Compound  System  Method  Remark  ⁸⁹Y isotropic hyperfine coupling constant [MHz]  ⁸⁹Y uniaxial hyperfine constant (A∥ − a_iso)/2 [MHz]
C-type O3Y2  nickel substituting for yttrium (NiY), charge -1, spin 1, on the Y site with 6 O at a mean 2.28 Å, about S6 symmetry, nucleus: Y with 6 O at 2.22 to 2.36 Å, 3.97 Å from the atom with the most spin, mean of 6 alike  PBEsol on HSE06 geometries  hardly checked against measurements for such a metal; the isotropic part lacks core polarization  -0.78  -0.16